{"compound": "Cu3Au-type Mn3Pt", "system": "Sn_Pt defect, 25% Sn", "method": "r²SCAN", "lattice constant a [Å]": 3.968, "mean dopant-site bond length (CN = 12) [Å]": 2.870, "relative change in volume per atom [%]": 2.615}
{"compound": "Sr3Ca3V4O14", "space_group": "Cmmm, no. 65", "method": "GGA-PBEsol", "heat of formation [eV/atom]": -2.86}
{"compound": "PtAg3(010) surface", "space_group": "C2/m, no. 12", "system": "8.5 Å film", "method": "GGA-PBEsol", "electron work function [eV]": 4.62}
{"compound": "WAl4", "space_group": "Cm, no. 8", "system": "Sn_W defect (11-fold site), 1 in 6", "method": "N12", "density of states N(E) averaged over approximately EF ± 0.4 eV [states/eV per atom]": 0.287}